ωB97X-D3(BJ) predicts that gaseous FeCpEt(CO)2⁻ (doublet, anion of: dicarbonyl(cyclopentadienyl)(ethyl)iron) has a Hirshfeld spin population of the cyclopentadienyl (Cp) group of 0.12, a spin population (Hirshfeld) of the ethyl fragment of -0.04, a minimum stockholder (Hirshfeld) spin population summed over C and O of one carbonyl ligand of -0.04 and a maximum Hirshfeld spin population on a single CO ligand of 0.12.